HSE06 on r²SCAN geometries predicts that a Ga atom (bonded to 4 O; 3.08 Å from the defect) at interstitial H (charge -1; as H on metal; nearest metals In at 1.8 Å, Zn at 2.1 Å, In at 2.8 Å, Ga at 3.1 Å and Zn at 3.3 Å) in a-InGaZnO4 obtained at a quenching rate of 270 K ps⁻¹ (remark: such values missed their lab check; a learned potential made the glass; usually not the lowest form at this charge; includes a lasting rearrangement of the glass) has a ⁷¹Ga quadrupolar coupling constant C_Q of 21.3 MHz.